Calculated properties

[Ru(NH3)(OH)(H2O)4]²⁺(aq), octahedral coordination, spin doublet / ωB97M-V/SMD//B3LYP-D4 with no outer waters / Wiberg bond order from Ru to ammonia: 0.49 / Wiberg bond order from Ru to hydroxide: 0.80 / lowest Wiberg bond order from Ru to water: 0.27 / highest Wiberg bond order from Ru to water: 0.32
[Ru(NH3)3(H2O)3]²⁺(aq), geometry: octahedral, multiplicity: 1 / ωB97M-V/SMD//B3LYP-D4 with no outer waters / Wiberg bond order from Ru to ammonia: 0.43 / Wiberg bond order from Ru to water: 0.23